crystal  symmetry  case  functional  computed bandgap [eV]  measured
Rh2AsSb  P21/c  (001) surface, 11.5 Å film  HSE  0.0  -
SrSnS3  R-3  (11-20) surface, 10.2 Å film  MS0  1.6  -
L12 NbRh3(311) slab  -  5.8 Å thick film  HSE  0.0  -
monoclinic RhBi2  -  -  r²SCAN  0.0  RhBi2 (phase not stated): band gap 0 eV (a metal, no gap)
Ta2MoN3(11-20) slab  No. 187  5.8 Å thick film  HISS  0.0  -
ordered In0.5Al0.5S0.25Se0.75  No. 6  -  HSE06+D3(BJ)  1.7  -
CaPdNiAl5(010) slab  No. 44  10.9 Å thick film  HSE  0.0  -
HfZrW2C4  C2/m  (010) surface, 7.9 Å film  HSE  0.0  -
ordered Cd0.5Zn0.5S0.75Se0.25  No. 160  -  HSE  2.2  -
BaCaO2  Pnma  (010) surface, 3.7 Å film  r²SCAN+rVV10  1.5  -
MgBiS2Br  -  (100) film, about 13 Å thick (on the ordered crystal's own axes)  GW (G₀W₀@PBEsol)  2.4  -
kaolinite H4Al2Si2O9  -  -  HSEsol  6.9  -